Computed values

DFT-HSE06 predicts that NaNbN2 in R-3m has a calculated direct gap E_g^dir of 2.22 eV and a calculated band gap with SOC of 1.88 eV.
DFT-HSE06 gives Ag2BaSiTe4 in I222 a calculated direct gap E_g^dir of 0.22 eV.
DFT-HSE06 predicts that GdO2H2Cl in P21/m has a calculated direct gap E_g^dir of 6.37 eV.
HSE06+D3 gives CdHg4S5 in P3m1 a calculated direct gap E_g^dir of 0.70 eV, a calculated band gap with SOC of 0.67 eV, a volumetric mass density of 7.18 g/cm^3 and a signed distance to the hull of all other phases (positive above) of 10 meV per atom.
DFT-HSE06 gives Al2CS in Pna21 a calculated direct gap E_g^dir of 3.65 eV.
DFT-HSE06 predicts that Ba4Ga4SnSe12 in P-421c has a calculated direct gap E_g^dir of 2.43 eV and a calculated band gap with SOC of 2.29 eV. When it is measured, the band gap is 2.16 eV (tetragonal).
DFT-HSE06 predicts that Cd3HgTe4 in P-43m has a calculated direct gap E_g^dir of 1.12 eV and a calculated band gap with SOC of 0.82 eV. As measured, Cd0.75Hg0.25Te (alloy, F-43m) has an optical gap of 1.15 eV (film, electrodeposited as x = 0.72, annealed at 300 C with Hg loss, optical absorption) and an optical gap of 1.03 eV (film, electrodeposited, annealed at 300 C, optical absorption).
DFT-HSE06 gives LaNbO6Te in P-1 a calculated direct gap E_g^dir of 4.88 eV and a calculated band gap with SOC of 4.81 eV.